Computed values

low-density a-InGaZnO4 model with ρ = 5.53 g·cm⁻³, In atom (neighbours O at 2.07, 2.09, 2.16, 2.17 and 2.21 Å; nearest metal Ga at 3.00 Å; 5.84 Å from the defect) at an O vacancy holding one H (charge 0; as H on metal; the missing O was bonded to 1 In, 1 Ga and 1 Zn; nearest metals Ga at 1.7 Å, Zn at 2.2 Å, In at 2.6 Å, Zn at 3.1 Å and Zn at 3.5 Å) by HSE06 on r2SCAN geometries (remark: not checked against measurements; a learned potential made the glass; this method's Ga and In couplings were 30 to 70% too small in two measured radicals; the isotropic part lacks core polarization; this form is never the stable one in HSE06) → isotropic ¹¹⁵In hyperfine coupling 172 MHz, principal ¹¹⁵In hyperfine value (smallest in size) 168 MHz, principal ¹¹⁵In hyperfine value (middle in size) 168 MHz, principal ¹¹⁵In hyperfine value (largest in size) 181 MHz